Computed values

DFT-r2SCAN gives the strontium europium bismuth oxide Sr$_{2}$EuBiO$_{6}$ [#14] (remark: the magnetic order is undecided) a maximum atomic magnetic moment μ$_{max}$ of 5.94 μ_B, a μ_0M_s of 0.46 T and a FM stabilisation energy against the most favourable competing order of 1 meV per magnetic atom. r2SCAN+U+rVV10 predicts that Ca$_{7}$MnTaW$_{7}$O$_{32}$ [#1] (remark: the magnetic order is undecided) has a maximum atomic magnetic moment μ$_{max}$ of 3.39 μ_B, a μ_0M_s of 0.08 T and a FM stabilisation energy against the most favourable competing order of 0.0 meV per magnetic atom. HSE06+D3 gives CuIn4SbF20 [P-1] (remark: the magnetic order is undecided) a maximum atomic magnetic moment μ$_{max}$ of 1.28 μ_B, a μ_0M_s of 0.00 T and a FM stabilisation energy against the most favourable competing order of -134 meV per magnetic atom. DFT-r2SCAN predicts that the manganese cobalt silicide Mn$_{2}$CoSi [#129] has a maximum atomic magnetic moment μ$_{max}$ of 3.22 μ_B, a μ_0M_s of 0.78 T and an absolute spin polarisation at the Fermi level of 100 %.